Compound  Symmetry  Case  Theory  Remark  Result
SrGa<sub>2</sub>O<sub>4</sub>  Ama2, #40  neutral O self-interstitial (O<sub>i</sub>), relative to the pure elements, supercell of 42 atoms  DFT-LDA  doubtful: it includes the strain energy of another functional's geometry  formation energy 1.55 eV
Na<sub>3</sub>Mn<sub>2</sub>SbO<sub>6</sub>  C2/m, #12  neutral Mn vacancy (V<sub>Mn</sub>), relative to the pure elements, supercell of 48 atoms  HSE06 hybrid DFT  -  formation energy 3.42 eV
BiInSb<sub>2</sub>Se<sub>6</sub>  Cm, #8  nanosheet, 1-layer slab  r²SCAN+D3(BJ)  -  cleavage energy 0.32 J/m2
ordered Ga<sub>0.2</sub>Al<sub>0.8</sub>P<sub>0.4</sub>As<sub>0.6</sub>  R3m, #160  (11-20)-oriented surface, film thickness 7.9 Å  HSE06 hybrid DFT  -  calculated band gap 1.85 eV
In<sub>2</sub>TeMoO<sub>8</sub>  Cmmm, #65  (010)-oriented surface, film thickness 10.4 Å  r2SCAN meta-GGA  -  surface energy 0.48 J/m2
K<sub>2</sub>NbCl<sub>6</sub>  P4/mnc, #128  Br replacing Cl (Br<sub>Cl</sub>) (1-fold site), site fraction 1/24  r²SCAN+SOC  -  substitution energy 0.42 eV
ordered W<sub>0.5</sub>Mo<sub>0.5</sub>SSe  C2/m, #12  nanosheet, 2-layer-thick film  r²SCAN+D3(BJ)  -  cleavage energy 0.46 J/m2
Cd3SnS4  P4/mmm  -  r²SCAN+SOC  -  density of states within about 0.4 eV of the Fermi level 0.097 states/eV per atom
TiMo<sub>3</sub>S<sub>6</sub>Se<sub>2</sub>  Pmm2, #25  -  HSE06+D3(BJ)  -  density of states within about 0.4 eV of the Fermi level 0.216 states/eV per atom
NaInSe2  R-3m  (11-20) surface, 9.9 Å film  PBE0@PBE  -  electron affinity 3.38 eV
Ba<sub>2</sub>CuO<sub>3</sub>  Immm, #71  Ta replacing Cu (Ta<sub>Cu</sub>), site fraction 1/5  r2SCAN meta-GGA  -  density of states within about 0.4 eV of the Fermi level 0.144 states/eV per atom
La2YMn4Sn4  Immm, No. 71  -  HSE06 hybrid DFT  not the ground state; doubtful: it includes the strain energy of another functional's geometry  formation energy -0.52 eV/atom